Computed values

Calculations on an O vacancy with added 2 F near the interface of orthorhombic Hf0.5Zr0.5O2(100) on amorphous SiO2 (5.7 Å into the amorphous SiO2 from interface 1) with HSE06 hybrid DFT (remark: one site in one model; not checked against measurements) yield a total binding energy with respect to 2 isolated F atoms (positive = stable), with the charge state held at 0 of 11.32 eV and a binding energy (positive if bound) relative to 2 free F atoms (Fermi level at the CBM of orthorhombic Hf0.5Zr0.5O2) of 11.32 eV.